lone Mo adatom on the Co-alloyed W(110) surface, with Co in 25% of top-layer sites by GGA-PBEsol (remark: the added element's arrangement is assumed) => shortest distance to an Co atom at the most stable adsorption site 2.27 Å, perpendicular height over the clean surface's highest atom, in the most favorable site 1.48 Å, net atomic charge from Bader analysis at the most stable site 0.02 e, adatom local spin magnetic moment, magnitude, by Hirshfeld analysis at the energetically most favourable site 0.02 μ_B
CH₃C(O)CCHC(CCH)CH(CH)CH₂* + O* -> CH₃C(O)CCHC(CCH)CH(C)CH₂* + OH* on Ru (10-15) by rev-vdW-DF2 (remark: not checked against measurements) => energy of reaction with all species adsorbed separately 0.18 eV